DFT results

Au₆SeS₃ (P2) | r²SCAN+D4 | density 9.55 g/cm³
MnCrAsO6 (P-421m) | PBE+U | density 5.16 g/cm³ | states at Fermi level 0.33 per eV per atom
LiEu₂CuSb₂ (P3̄m1) | r2SCAN meta-GGA | density 6.75 g/cm³ | energy above competing phases 22 meV/atom | cohesive energy 3.44 eV/atom | states at Fermi level 0.16 per eV per atom
V4CrIrSi2 (Pm) | r2SCAN meta-GGA | density 8.29 g/cm³ | cohesive energy 5.39 eV/atom | states at Fermi level 0.583 per eV per atom
FrIF (I4/mmm) | r2SCAN meta-GGA | density 5.62 g/cm³ | energy above competing phases 5 meV/atom
BaCdAu2(CN)6 (C2/m) | r2SCAN meta-GGA | density 3.99 g/cm³ | cohesive energy 5.17 eV/atom
calcium ferrite (CaFe₂O₄) (R3̄m) | r2SCAN meta-GGA | density 4.15 g/cm³ | cohesive energy 5.35 eV/atom [experimental value: CaFe2O4 (Pnma): density 4.81 g/cm³]
Ba₂CeTaO₆ (C2/m) | r2SCAN meta-GGA | density 7.20 g/cm³ | energy above competing phases -49 meV/atom | cohesive energy 6.69 eV/atom
Ti₂NiP₂ (P6₃/mmc) | r2SCAN meta-GGA | density 5.17 g/cm³ | energy above competing phases 52 meV/atom | cohesive energy 5.31 eV/atom | states at Fermi level 0.31 per eV per atom
ThIr₂Si₂ (I4/mmm) | r2SCAN meta-GGA | density 13.03 g/cm³ | energy above competing phases 37 meV/atom | cohesive energy 7.03 eV/atom | states at Fermi level 0.35 per eV per atom
La₄Mn₂Si₂H₇ (P4mm) | r2SCAN meta-GGA | density 5.30 g/cm³ | energy above competing phases 9 meV/atom | cohesive energy 3.89 eV/atom | states at Fermi level 0.23 per eV per atom
perovskite-type ScRh₃B | DFT (PBE) | density 8.67 g/cm³ | energy above competing phases -107 meV/atom | cohesive energy 6.27 eV/atom | states at Fermi level 0.73 per eV per atom
CoMoF6 (R-3) | r²SCAN+U | density 4.19 g/cm³ | energy above competing phases -26 meV/atom
BaAlBO₄ (I4̄) | r2SCAN meta-GGA | density 4.19 g/cm³ | energy above competing phases 146 meV/atom | cohesive energy 6.28 eV/atom
SrTi2O4 (Cmcm) | r²SCAN+U | density 4.97 g/cm³ | energy above competing phases 6 meV/atom
silicon (Si) (P2/m) | DFT (PBEsol) | density 2.09 g/cm³ [experimental value: Si (α): density 2.33 g/cm³ (298 K)]
SrY₂H₆ (P3̄m1) | r2SCAN meta-GGA | density 3.85 g/cm³ | energy above competing phases 44 meV/atom | cohesive energy 3.38 eV/atom | states at Fermi level 0.30 per eV per atom
YAl₂Si₂ (P3̄m1) | DFT (PBE) | density 3.28 g/cm³ | energy above competing phases 9 meV/atom | cohesive energy 4.42 eV/atom | states at Fermi level 0.33 per eV per atom
SrCoOS (P6₃mc) | r2SCAN meta-GGA | density 4.37 g/cm³ | energy above competing phases 9 meV/atom | cohesive energy 4.90 eV/atom
BiCd₂O₂(AsO₄) (Cmc2₁) | r2SCAN meta-GGA | density 7.09 g/cm³ | energy above competing phases -26 meV/atom | cohesive energy 3.84 eV/atom
cesium cobalt trichloride (CsCoCl₃) (P6₃/mmc) | r²SCAN+U | density 3.58 g/cm³
MnCo₆ZnH₂ (Fm3̄m) | DFT (PBE) | density 8.45 g/cm³ | energy above competing phases 74 meV/atom | cohesive energy 3.91 eV/atom | states at Fermi level 1.18 per eV per atom
WMo₂Rh₆Zn (P2₁/m), ISPIN = 1 | r2SCAN meta-GGA | density 12.43 g/cm³ | cohesive energy 5.56 eV/atom | states at Fermi level 0.55 per eV per atom
ferrous hydroxide (Fe(OH)₂) (Cc) | r²SCAN+rVV10 | density 3.82 g/cm³ | energy above competing phases 100 meV/atom | cohesive energy 4.19 eV/atom [experimental value: Fe(OH)2 (P-3m1): density 3.4 g/cm³ (given as specific gravity), cohesive energy 1918.9 kJ/mol (standard enthalpy of atomisation at 298 K)]
KMnVO₄ (P2₁/c) | r²SCAN+U | density 3.04 g/cm³ | energy above competing phases 12 meV/atom
copper magnesium tin sulfide (Cu₂MgSnS₄) (Pm), ISPIN = 1 | r2SCAN meta-GGA | density 4.45 g/cm³ | cohesive energy 3.74 eV/atom | states at Fermi level 0.164 per eV per atom
Pt₁₃Ga₅ (C2/m) | DFT (PBE) | density 17.32 g/cm³ | energy above competing phases 19 meV/atom | cohesive energy 5.18 eV/atom | states at Fermi level 0.57 per eV per atom
NaCl-type gadolinium monosulfide | r2SCAN meta-GGA | density 7.20 g/cm³ | energy above competing phases -246 meV/atom | cohesive energy 5.76 eV/atom | states at Fermi level 0.45 per eV per atom [experimental value: density 7.26 g/cm³ (cubic), cohesive energy 266 kcal/mol, or 5.77 eV per atom (mass spectrometry)]
Ba₄Au₃Tl (Im3̄m) | DFT (PBE) | density 8.16 g/cm³ | energy above competing phases 52 meV/atom | cohesive energy 2.95 eV/atom | states at Fermi level 0.69 per eV per atom
Gd2Fe2Br (P63/mmc) | r²SCAN+rVV10 | density 7.69 g/cm³ | energy above competing phases 6 meV/atom | cohesive energy 4.57 eV/atom | states at Fermi level 0.28 per eV per atom
Co₂F₃ (C2/c) | r²SCAN+U | density 4.97 g/cm³ | energy above competing phases 417 meV/atom
LuCoGa₅ (P4/mmm) | DFT (PBEsol) | density 8.57 g/cm³ | states at Fermi level 0.27 per eV per atom